First-principles data

Formula  Space group  System  Functional  Ionisation energy (DD-RSH-CAM) [eV]  Electron affinity χ calculated with DD-RSH-CAM [eV]
rhombohedral PbZnF6(01-12)  R-3  against: GaN  DD-RSH-CAM, with the vacuum from r2SCAN+rVV10  14.10  6.65
orthorhombic Cu3TaTe2Se2(010)  Cmm2  -  DD-RSH-CAM, with the vacuum from r2SCAN+rVV10  5.00  2.94
trigonal Li2PtCl6(0001)  P-31m  -  DD-RSH-CAM, with the vacuum from r2SCAN+rVV10  9.61  4.54
TaS2I2  P-1  (001) surface  DD-RSH-CAM, with the vacuum from r2SCAN+rVV10  5.73  3.22
Tl3SbTeS2  P212121  (100) surface  DD-RSH-CAM, as a correction to r2SCAN+rVV10  4.59  3.25
tetragonal TlAlO2(110)  I-42d  -  DD-RSH-CAM, with the vacuum from r2SCAN  6.43  1.99
tetragonal cadmium indium sulfide(100)  I-4  -  DD-RSH-CAM, with the vacuum from r2SCAN+rVV10  8.04  4.93
AlOCl  Pmmn  (001) surface  DD-RSH-CAM, with the vacuum from r2SCAN+rVV10  10.02  0.55
monoclinic Pb2SiO5(100)  C2/c  -  DD-RSH-CAM, with the vacuum from r2SCAN+rVV10  7.63  3.76
cubic WSI(100)  F-43m  -  DD-RSH-CAM, with the vacuum from r2SCAN+rVV10  5.16  2.92
PbMgGe2Cl14  P-31c  (0001) surface, against: Si  DD-RSH-CAM, with the vacuum from r2SCAN+rVV10  10.44  5.42
rhombohedral magnesium selenite(0001)  R-3  -  DD-RSH-CAM, with the vacuum from r2SCAN+rVV10  7.67  0.04
BaGeO3  R-3  (0001) surface  DD-RSH-CAM, with the vacuum from r2SCAN+rVV10  3.65  -2.65
monoclinic Zn3Be2Se5(100)  C2  -  DD-RSH-CAM, with the vacuum from r2SCAN  6.29  2.40
orthorhombic gallium oxychloride(010)  Pca21  -  DD-RSH-CAM, with the vacuum from r2SCAN+rVV10  10.30  3.86